Calculated properties

- MgHgSeTe [R3m, #160]: PBEsol calculated minimum direct band gap 0.227 eV
- B1 sodium iodide: PBE0 calculated minimum direct band gap 5.361 eV; vs observed: band gap = 5.89 eV
- RbTlO [P4/nmm, #129]: PBE0@PBE calculated minimum direct band gap 2.533 eV
- Sc₃GaO₆ [R3, #146], external pressure of 12 GPa: PBE calculated minimum direct band gap 4.738 eV
- ZrSi₅C₆ [P3m1, #156], with the lattice vectors of TiSi₅C₆: HSE03 calculated minimum direct band gap 1.539 eV
- Li₂TaNbO₆ [P4/m, #83]: HSE06@PBE calculated minimum direct band gap 4.249 eV
- Bi₃SbTe₆ [R3m, #160], biaxially strained by -3% in the (0001) plane: HSEsol calculated minimum direct band gap 0.551 eV
- Y₂ScNbO₇ [Cm, #8], +2.4% (010) biaxial strain, out-of-plane dimension fixed: r2SCAN calculated minimum direct band gap 4.669 eV